{"compound": "Y4Se3", "space_group": "R-3m", "method": "PET-OMAD-S (machine-learned potential)", "formation enthalpy [eV atom⁻¹]": -1.60}
{"compound": "CdInAlO4", "space_group": "R3m", "system": "uniaxial ε_[0001] = -1.5%, ε_⊥ = 0", "method": "DFT (PBEsol)", "E_strain [meV per atom]": 2.547, "uniaxial stress (+ tensile, − compressive) [GPa]": -4.494}